According to r²SCAN, an O atom (bonded to 1 Ga and 3 Zn; 2.96 Å from the defect) at interstitial H (charge -1; as H on metal; nearest metals Zn at 1.6 Å, Ga at 2.4 Å, Ga at 2.6 Å, Zn at 3.3 Å and Zn at 3.4 Å) in amorphous InGaZnO4 generated with a cooling rate of 270 K/ps (remark: such values missed their lab check; a learned potential made the glass; usually not the lowest form at this charge; includes a lasting rearrangement of the glass) has a ¹⁷O NMR quadrupolar coupling parameter C_Q of -2.70 MHz and an electric field gradient asymmetry parameter of 0.88.